formula  symmetry  functional  magnetic moment per atom [μ_B/atom]
Co2IrAg  Pmm2, No. 25  PBE  1.0